[DFT (PBEsol)] bare Si(001) slab with the (2×1) reconstruction, band of the Si-H stretch of SiH bonded to Ge and two Si (one mode per cell) at the reacting site after the step SiH3CH3(g) → SiH2CH3* + H* (at the two atoms of one dimer (bare Si and bare Ge)), 2.4 nm² cell (remark: not checked against measurements; the product may have lower forms; rough, from few k-points): sum of the two in-plane components of the infrared intensity per cell = 12 km/mol
[r2SCAN+rVV10] (101)-oriented alpha-cristobalite SiO2 with 4.9 Q3 Si-OH surface sites per nm², band of the torsion of OH bonded to Mo (one mode per cell) at the reacting site after the step O-MoCl4* + H2O → O-MoCl3(OH)* + HCl (earlier: MoCl5 binds at O-H and loses Cl as HCl), 1.6 nm² cell (remark: not checked against measurements; the product may have lower forms; less sure, as it couples to atoms that were held): out-of-plane IR intensity per cell = 61 km/mol